| crystal | system | functional | remark | deformation energy of the surface [eV] | deformation energy of the adsorbate [eV] | interaction energy of the deformed adsorbate and surface [eV] | nonlocal dispersion term of the adsorption energy [eV] |
|---|---|---|---|---|---|---|---|
| GaMe3 adsorbed on bare rutile GeO2(110) | intact molecule, surface coverage 0.93 nm^-2 | r2SCAN+rVV10 | at best metastable, as a reacted form is lower in r2SCAN+rVV10 | 0.23 | 0.35 | -1.57 | -0.41 |
| SiHMe3 adsorbed on hydroxylated rutile SnO2(110), with 4.7 terminal OH and 4.7 bridging OH per nm² | coverage 0.78 per nm², intact | r2SCAN+rVV10 | at best metastable, as a reacted form is lower in r2SCAN+rVV10 | 0.01 | 0.00 | -0.43 | -0.29 |
| InMe3 adsorbed on bare amorphous Al2O3 | intact molecule, surface coverage 0.90 nm^-2 | r2SCAN+rVV10 | partly dissociated, with a bond stretched by over 18%; one small patch, and a learned potential made the glass; at best metastable, as a reacted form is lower in r2SCAN+rVV10 | 1.00 | 1.94 | -4.75 | -0.33 |
| RuCp2 adsorbed on bare Ni(100) | coverage 1.04 per nm², intact | r2SCAN+rVV10 | partly dissociated, with a bond stretched by over 18% | 0.18 | 5.95 | -8.78 | -1.03 |